First-principles data

## (0001) rhombohedral Au-Cu compound Au$_{2}$Cu$_{3}$ surface [R-3m], 10.7 Å film
r2SCAN results
remark: doubtful
work function φ: 4.7 eV